SevenNet-0 (machine-learned potential) predicts that SmMn2Sn2 (I4/mmm) (remark: not the ground state) has a C44 of 15.41 GPa, a Poisson's ratio (Voigt–Reuss–Hill average) of 0.389, a longitudinal wave speed cL in a polycrystal of 3.289 km s⁻¹, an aggregate shear-wave velocity VS of 1.404 km s⁻¹ and an elastic Debye temperature θD of 168.6 K. SCAN0 predicts that Y2Ag2HfZrS8 (C2/m) has a calculated lowest direct band-gap energy E_dir of 2.481 eV. optB86b-vdW predicts that NbSn2Te3SSe2 (Cm) (remark: doubtful: it includes the strain energy of another functional's geometry) has a ΔEf of -0.37 eV per atom. PBEsol+SOC gives Ba3HfTiMnO9 (P3m1) a largest local magnetic moment (spin contribution) of 2.654 μ_B and a max. abs. orbital moment on a single atom of 0.025 μ_B. PET-OMat-S (machine-learned potential) gives Ti2CoAg (I4/mmm) (remark: without LO-TO splitting) a highest Γ-point phonon frequency of 236 1/cm. r2SCAN gives MgZn3STe3 (R3m) a me* of 0.20 mₑ. MACE-MPA-0 (machine-learned potential) gives RbRuTe2 (C2/c) (at 1.5 GPa) a cell volume per atom of 32.0 Å³/atom. r2SCAN gives Cu2GaTiS4 (I-4) (in the Cu2GaAlS4 lattice) an average nearest-neighbor distance ⟨dNN⟩ of 2.281 angstrom and a mean bond length between the Ti site and its 4 nearest neighbours of 2.339 angstrom. r2SCAN gives Ba2IrPtIn4 (Amm2) (under uniaxial strain of -1% in the [010] direction) (remark: doubtful) a density of states within about 0.2 eV of the Fermi energy of 0.403 states/eV per atom. DD-r2SCANH gives CuBiO2 (P21/m) a calculated lowest direct band-gap energy E_dir of 2.220 eV. SG4 gives La2AgSi (Fm-3m) a K0 of 64 GPa. r2SCAN gives MgZn5O6 (C222) (-1.6% biaxial strain in the (010) plane) a largest O–ligand distance in the first coordination shell of 1.974 angstrom and a (010) out-of-plane strain of 2.441 %. BEEF-vdW predicts that FeI3 (P-31m) has a largest local magnetic moment (spin contribution) of 3.613 μ_B. r2SCAN+SOC predicts that Sc3HfZn4 (P4/mmm) has a density of states within about 0.2 eV of the Fermi energy of 0.752 states/eV per atom. LDA predicts that Pb2Te5 (C2/m) (remark: doubtful: it includes the strain energy of another functional's geometry) has a ΔEf of -0.02 eV per atom. AM05 predicts that Cs2AuIrCl6 (Fm-3m) has a density of states within about 0.2 eV of the Fermi energy of 0.967 states/eV per atom.